According to r2SCAN+U, calcium copper nickel oxide (Ca7Cu16NiO32) [C2, monoclinic] has a density of 5.15 g cm⁻³ and an energy above the convex hull of competing phases of 22 meV/atom.
According to r2SCAN+rVV10, the (3-1-21) surface of K6Bi2O [R-3] has a surface energy σ of 0.32 J/m^2.
At the DFT (r2SCAN) level, Ba2Mo2O3(O2)F8 [P1, triclinic] shows a density of 4.69 g cm⁻³ and an atomization energy per atom of 5.05 eV atom⁻¹.
At the DFT (r2SCAN) level, gallium rhenium oxide (GaReO5) [I-4, tetragonal] shows a mean atomic volume of 13.4 Å³ per atom.
According to DFT (r2SCAN), lithium aluminum hafnium oxide (Li3AlHfO5) [Cm, monoclinic] has a computed band gap Eg of 5.60 eV.
At the r2SCAN+rVV10 level, the (221) surface plane of intermetallic Ta2RuOs [Fm-3m, cubic] shows a WF of 4.17 eV.
According to DFT (r2SCAN), intermetallic MgPd2Al2 [P4/mbm, tetragonal] has a density of 6.15 g cm⁻³, an energy above the convex hull of competing phases of 36 meV/atom, an atomization energy per atom of 4.16 eV atom⁻¹ and a D(EF) of 0.21 per eV per atom.
According to DFT (r2SCAN), the (110) surface plane of intermetallic Sc2RuAl [Fm-3m, cubic] has a WF of 3.80 eV.
According to the study of adsorption in HSE06+D4 (starting from r2SCAN's structures), the (0001) surface plane of niobium aluminum carbide (Nb2Al2C) [P-3m1, trigonal] has an energy of adsorption of hydrogen from D4-corrected HSE06 of -0.44 eV.
At the DFT (r2SCAN) level, Y5AgSe8 [C2/m] shows an E_f of -1.94 eV atom⁻¹.
At the DFT (r2SCAN) level, Ta5Au4C3 [P-3m1] shows a mean atomic volume of 14.7 Å³ per atom.
According to DFT (r2SCAN), ordered OsGe0.25Si0.75 [P21, monoclinic] has a computed direct band gap of 0.58 eV.